Simulation summary

compound	symmetry	system	method	remark	result	experiment
hafnium titanate (001) surface	C2/m, #12	t_film = 7.2 Å	DFT-PBEsol	-	average nearest-neighbor distance 1.915 Å; height difference between the highest and lowest nuclei in the film 5.830 Å; shortest interatomic distance 1.795 Å	-
Laves phase KBi2	-	-	LAK	doubtful: it includes the strain energy of another functional's geometry	heat of formation -0.3 eV/atom	-
Ni2Si	Pnma	(100) surface, 7.4 Å film	revPBE	-	E_vac − EF 4.4 eV	Ni2Si (Pnma): work function = 4.94 eV
CoPdNi2 (010) surface	C2/m, #12	t_film = 3.9 Å	DFT-PBE	-	E_vac − EF 4.5 eV	-
GeSiO4	P21, #4	neutral interstitial Si (Si_i), 24-atom host supercell	HSE06@PBE	-	calculated widest band gap in the vicinity of the Fermi level 2.865 eV; calculated gap between the highest occupied and lowest unoccupied levels 2.582 eV	-
Mn2CoNiP2	P21/m, #11	-	DFT-PBEsol	-	net magnetization 0.8 Bohr magnetons per atom	-
dicopper antimonide	-	thin (100)-oriented layer, thickness ≈ 8 Å, Ag substituted for the outermost Cu	DFT-PBE	-	average nearest-neighbor distance 2.671 Å; vertical height h between the lowest and highest atoms 8.033 Å; substituent–host nearest-neighbor distance in the film 2.767 Å	-
Ga3AlO6	Cm, #8	neutral vacant O site (VO) (site 4 of 6), 30-atom cell, chemical potentials of the pure elements	DFT (LDA)	doubtful: it includes the strain energy of another functional's geometry	formation energy 5.5 eV	-
rock-salt ZrN	Fm-3m	(001) surface, 15.9 Å film	WC	-	electronic DOS in a window of about ±0.2 eV centered on the Fermi energy 0.316 states/eV per atom	-
TiCuAl4 (100) surface	P4/nmm, #129	t_film = 8.0 Å	DFT-PBE	-	average nearest-neighbor distance 2.527 Å; height difference between the highest and lowest nuclei in the film 6.455 Å; shortest interatomic distance 2.445 Å	-
Ga2AlNAs2	I-4m2, #119	-	PET-OMat-S+D3(BJ) (machine-learned potential)	-	heat of formation -0.2 eV/atom	-
Sb2SeTe2	R3m	sheet, 1 layer	DFT-HSE06	doubtful	E_vac − E_CBM 4.0 eV	-
InGaAlP3	Imm2, #44	Se incorporated on the P sublattice (SeP) (next to 2 Al and 2 In), 1 of 15 replaced	DFT-PBE	-	substitution energy E_sub 0.6 eV	-
Pt2S2SeTe	Pm, #6	Bi incorporated on the Te sublattice (BiTe), 1 of 8 replaced	PBE+D3(BJ)	doubtful: the average over energy may be far from the value at the Fermi level itself, and can even change the other way	electronic DOS in a window of about ±0.4 eV centered on the Fermi energy 0.242 states/eV per atom	-
YAlO3	Imma	Ca substituting for Y, 1 in 8	DFT-PBEsol	-	unit-cell parameter a 5.180 Å; b 7.426 Å; unit cell dimension c 5.253 Å; ⟨dNN⟩ (dopant site, 5-fold coordination) 2.377 Å; relative change in volume per atom 0.042 %	-
YCo2B2 (101) surface	I4/mmm, #139	t_film = 13.3 Å	DFT-PBEsol	-	electronic DOS in a window of about ±0.2 eV centered on the Fermi energy 0.469 states/eV per atom	-
Al5GaSe4S2	-	atomically thin sheet	PET-OMat-S (machine-learned potential)	-	heat of formation -0.7 eV/atom	-
MgZnO2	P3m1	neutral Zn vacancy, under -4.5% of biaxial strain in the (0001) plane, 36-atom cell	DFT-PBEsol	-	mean radial shift ⟨Δr⟩ of the defect's first neighbours (negative if inward) 0.179 Å; max. displacement of host atoms 0.369 Å	-
Au6Cu	R-3m, #166	neutral vacant Cu site (VCu), 28-atom host supercell	DFT-PBE	-	mean radial shift ⟨Δr⟩ of the defect's first neighbours (negative if inward) -0.018 Å; max. displacement of host atoms 0.038 Å	-
Ti2SiGe	C2/m	-	DFT (LDA)	-	electronic DOS in a window of about ±0.4 eV centered on the Fermi energy 0.657 states/eV per atom	-
Cu3Au5	I4/mmm, #139	neutral Au-on-Cu antisite (AuCu) (next to 8 Au and 4 Cu), Au-rich case, periodic cell with 32 atoms	SevenNet-l3i5 (machine-learned potential)	-	formation energy -0.2 eV	-
Ni2In3 (10-10) surface	P-3m1, #164	t_film = 7.5 Å	DFT-PBEsol	-	average nearest-neighbor distance 2.531 Å; height difference between the highest and lowest nuclei in the film 6.255 Å; shortest interatomic distance 2.456 Å	-
SnPbGe2F8	P1, #1	-	DFT (LDA)	doubtful: it relaxed to a cell whose proportions differ from the given one's by over 8%	mean atomic volume 14 Å^3/atom	-
AlInGa2O6	R3, #146	-	DFT-PBE	-	polycrystalline shear wave velocity 3.781 km/s; Debye temperature from elastic wave velocities 575.3 K	-
YAuCu4	F-43m, #216	neutral Au-on-Cu antisite (AuCu), 24-atom host supercell	DFT-PBE	-	mean radial shift ⟨Δr⟩ of the defect's first neighbours (negative if inward) 0.067 Å; max. displacement of host atoms 0.087 Å	-
zinc telluride	-	thin (10-10)-oriented layer, thickness ≈ 11 Å, O substituted for the outermost Te	DFT-PBE	-	E_vac − E_CBM 4.3 eV	-
chalcopyrite CdSnP2	I-42d	-	PBE+D3	-	heat of formation -0.2 eV/atom	formation enthalpy = -89.8 kJ/mol
β-Ge3N4	P63/m	(0001) surface, 7.7 Å film	MACE-MPA-0 (machine-learned potential)	-	surface energy 1.8 J/m^2	-
CoNiB2 (100) surface	Pmn21, #31	t_film = 8.9 Å	DFT (LDA)	doubtful: it includes the strain energy of another functional's geometry	surface energy 3.4 J/m^2	-
Al4SbPAs2	Pm, #6	-	GFN1-xTB (tight binding)	-	maximum zone-centre vibrational frequency of the computational cell 407.8 cm^-1	-
titanium orthosilicate (100) surface	Cmmm, #65	t_film = 12.6 Å	DFT-PBE	-	surface energy 0.5 J/m^2	-
sinoite (disilicon dinitride oxide)	-	(010) surface plane, t_film = 11.0 Å	DFT (LDA)	-	E_vac − E_CBM 3.6 eV	-